Computed values

| compound | system | functional | remark | ⁶⁷Zn NMR quadrupolar coupling parameter C_Q [MHz] | η (EFG) |
|---|---|---|---|---|---|
| low-density a-InGaZnO<sub>4</sub> model with ρ = 5.24 g·cm⁻³ | Zn atom (bonded to 4 O; 3.38 Å from the defect) at interstitial H (charge -1; as a hydroxyl; nearest metals In at 2.4 Å, In at 2.5 Å, Zn at 2.6 Å, Zn at 2.8 Å and Ga at 3.1 Å) | r²SCAN | such values missed their lab check; a learned potential made the glass; metals trap two of the electrons, and in HSE06 such forms are almost never as stable as charge +1; includes a lasting rearrangement of the glass | 31.8 | 0.41 |